First-principles data

AsCuGeTi (P4/nmm) by r2SCAN -> redness minus yellowness (a* − b*) 1.3
HgSnSe (mercury tin selenide) (Cmme) by r2SCAN+rVV10 -> redness minus yellowness (a* − b*) 0.2
YZrN (yttrium zirconium nitride) (P-6m2) by r2SCAN -> redness minus yellowness (a* − b*) -3.1
FePd8 intermetallic (I4/mmm) by r2SCAN -> redness minus yellowness (a* − b*) -2.5
HfTaN2 (P4/mmm) by r2SCAN -> redness minus yellowness (a* − b*) -6.3
MnP-type rhodium monosilicide by r2SCAN -> redness minus yellowness (a* − b*) 5.8
dihafnium sulfide (Pnnm) by r2SCAN -> redness minus yellowness (a* − b*) -1.6
Mn6Ga2C (manganese gallium carbide) (P4/mmm) by r2SCAN -> redness minus yellowness (a* − b*) -6.0
Nb3Sb (niobium antimonide) (Pm-3n) by r2SCAN -> redness minus yellowness (a* − b*) -3.6
Ho5Tl2Sb2 (holmium thallium antimonide) (Cmce), wavelength: 633, thickness: 10 by PBEsol -> redness minus yellowness (a* − b*) 0.0
Ti2Sn (P63/mmc) by r2SCAN+rVV10 -> redness minus yellowness (a* − b*) -8.4
ZrNb2C3 (zirconium niobium carbide) (Immm) by r2SCAN -> redness minus yellowness (a* − b*) 7.7
L10 iron palladium by r2SCAN -> redness minus yellowness (a* − b*) -2.5
Ti2V2C3 (titanium vanadium carbide) (R-3m) by r2SCAN -> redness minus yellowness (a* − b*) -3.3
Ho2HgPb3 (Cmmm) by r2SCAN -> redness minus yellowness (a* − b*) -2.5
Mn2Al intermetallic (I4/mmm) by r2SCAN+rVV10 -> redness minus yellowness (a* − b*) -5.2
HfZr2C2 (hafnium zirconium carbide) (C2/c) by r2SCAN -> redness minus yellowness (a* − b*) -7.2
CaRhBi2 (P4/nmm) by r2SCAN -> redness minus yellowness (a* − b*) -18.6
HgSnS (mercury tin sulfide) (Cmme) by r2SCAN+rVV10 -> redness minus yellowness (a* − b*) 3.2
Y2Zr3Si4 (yttrium zirconium silicide) (P41212) by r2SCAN -> redness minus yellowness (a* − b*) -1.3
Sc7Ga2Te2 (scandium gallium telluride) (Imm2) by r2SCAN+rVV10 -> redness minus yellowness (a* − b*) -9.3
Fe5Ni intermetallic (Cmmm) by r2SCAN -> redness minus yellowness (a* − b*) -1.9
Nb5Bi intermetallic (P42/mmc) by r2SCAN -> redness minus yellowness (a* − b*) -1.7
Pr4Se3Si (I4/mmm) by r2SCAN+rVV10 -> redness minus yellowness (a* − b*) 1.4
B2Co9Ge4 (I-42m) by r2SCAN -> redness minus yellowness (a* − b*) -5.2
GeS2Sc3 (Immm), wavelength: 633, thickness: 10 by PBEsol -> redness minus yellowness (a* − b*) -3.2
Sc3TiPd4 intermetallic (P4/mmm) by r2SCAN -> redness minus yellowness (a* − b*) -1.4
InSb2Te4 (R-3m) by r2SCAN+rVV10 -> redness minus yellowness (a* − b*) 6.7
Y2In2Te (yttrium indium telluride) (R-3m) by r2SCAN -> redness minus yellowness (a* − b*) -12.4
HfTa2N (P4/nmm) by r2SCAN -> redness minus yellowness (a* − b*) 2.7
Zr3Ti2Ge3 (zirconium titanium germanide) (P63/mcm) by r2SCAN+rVV10 -> redness minus yellowness (a* − b*) -7.1
Sc4InN3 (scandium indium nitride) (P63/mmc) by r2SCAN -> redness minus yellowness (a* − b*) -11.3